Calculated properties

Calculations on IrBaAs2 (space group No. 166) with PBEsol yield a theoretical band gap of 0.0 eV. With PBEsol, we obtain for In3AlSb3As (space group Cm) (-1.5% uniaxial strain along [100]) a theoretical band gap of 0.0 eV. With SCAN, we obtain for K6O2S (space group No. 162) a theoretical band gap of 1.1 eV. Calculations on InZnCuTi (space group No. 47) with optB88-vdW yield a theoretical band gap of 0.0 eV.